Simulation summary

one-shot HSE06 on r2SCAN+rVV10 orbitals and geometries run on a free-standing (110) film of 8 cation layers cut from polar orthorhombic (Pca21) HfO2, polar axis c, with 2 × (O replaced by 2 F) on each face per 36 Å² cell (remark: not checked against measurements; the k-mesh can miss a band edge) finished: EA (bulk band edge, mean of both faces) = 4.21 eV